Computed values

r2SCAN ΔSCF on r2SCAN+rVV10 geometries predicts that a surface Al atom (bonded to 3 O, and to Br of the adsorbate; 0.2 Å above the adsorbate-free surface's top heavy atom) beside intact adsorbed Br2 on pristine (0001) facet of α-phase Al$_2$O$_3$ (adsorption density 0.73 nm⁻²) (remark: its lab check passed, but had no case like this) has a ΔBE(Al 2p3/2) vs. the substrate peak of 0.17 eV, an Al 2p3/2 XPS shift due to initial-state effects, measured from the substrate's own peak of 0.01 eV and a screening component of the substrate-referenced aluminum 2p3/2 binding-energy shift of 0.16 eV.